Calculations on a (10-10)-oriented surface of 6H-zinc monosulfide (d_slab = 11.1 Å) with r2SCAN+D3(BJ)-ATM yield an ionisation energy of 5.4 eV. In the lab, ZnS (phase not stated) shows an ionisation energy of 7.5 eV (photothreshold). With GGA-PBEsol, we obtain for the (001) surface of HfTiO4 (P2/c) (7.6 Å film) an ionisation energy of 6.1 eV. Calculations on a sheet of SnSSe (P21/m) (1 layer) with PBE+D3(BJ) yield an ionisation energy of 6.1 eV. Calculations on the (110) surface of LiBO2 (I-42d) (8.9 Å film) with rSCAN yield an ionisation energy of 6.9 eV.